Calculated properties

crystal & space group & method & result \\
\hline
MnRh$_{9}$Ta$_{2}$ & P4/mmm & r²SCAN & magnetisation 0.22 T; spin polarisation at Fermi level 23 % \\
NaO$_{8}$ & R$\bar{3}$m & r²SCAN & magnetisation 0.26 T; spin polarisation at Fermi level -100 % \\
full-Heusler MnRh$_{2}$Si & - & r²SCAN & magnetisation 1.11 T; spin polarisation at Fermi level 85 % \\
Fe$_{4}$P$_{2}$Ti & P4$_{2}$/mnm & r²SCAN & magnetisation 1.24 T; spin polarisation at Fermi level -28 % \\
Cr$_{3}$O$_{8}$Zn$_{2}$ & P6$_{3}$mc & r2SCAN+U & magnetisation 0.52 T \\
Mg$_{5}$ScY$_{6}$ & Immm & r²SCAN & magnetisation 0.017 T; spin polarisation at Fermi level 13 % \\
GeLuTi & P4/nmm & r²SCAN & magnetisation 0.10 T; spin polarisation at Fermi level -33 % \\
KNaIrBr6 & P312 & r2SCAN+rVV10 & magnetisation 0.041 T; spin polarisation at Fermi level -99 % \\
FO$_{11}$V$_{6}$ & C2 & r2SCAN+U & magnetisation 0.45 T; spin polarisation at Fermi level 100 % \\
AmCsSe$_{2}$ & R$\bar{3}$m & r2SCAN+rVV10 & magnetisation 0.52 T; spin polarisation at Fermi level 100 % \\
GaNSbY$_{4}$ & Cmcm & r²SCAN & magnetisation 0.041 T; spin polarisation at Fermi level 30 % \\
Rb4LiMn3Br12 & Im-3m & r2SCAN+U+rVV10 & magnetisation 0.28 T; spin polarisation at Fermi level 100 % \\
Gd$_{3}$O$_{7}$Ta & Cmcm & r²SCAN & magnetisation 0.55 T \\
TlSrPuCl6 & P-31c & r2SCAN+U & magnetisation 0.19 T \\
MnSbSn & Fddd & r²SCAN & magnetisation 0.58 T; spin polarisation at Fermi level -23 % \\
BaSr$_{2}$ & R$\bar{3}$m & r²SCAN & magnetisation 0.002 T \\
Am$_{2}$I$_{6}$Tl & P$\bar{3}$1m & r2SCAN+rVV10 & magnetisation 0.37 T; spin polarisation at Fermi level 100 % \\
CaPd$_{7}$Pt$_{2}$Sr$_{2}$ & R$\bar{3}$m & r²SCAN & magnetisation 0.046 T; spin polarisation at Fermi level 18 % \\
O$_{12}$Pu$_{2}$S$_{3}$ & C2/c & r2SCAN+U & magnetisation 0.37 T \\
BiCa$_{5}$Ga$_{2}$ & I4/mcm & r²SCAN & magnetisation 0.091 T; spin polarisation at Fermi level -4 % \\
BaCe$_{2}$Cs$_{3}$S$_{6}$ & C2/m & r2SCAN+rVV10 & magnetisation 0.030 T; spin polarisation at Fermi level 100 % \\
FePd2Pt3 & Cmmm & r²SCAN & magnetisation 0.67 T; spin polarisation at Fermi level -22 % \\
F$_{6}$Fr$_{2}$HgRb & Fm$\bar{3}$m & r²SCAN & magnetisation 0.052 T \\
F$_{12}$K$_{2}$Ni$_{3}$Tl & R$\bar{3}$m & r2SCAN+U & magnetisation 0.22 T; spin polarisation at Fermi level 100 % \\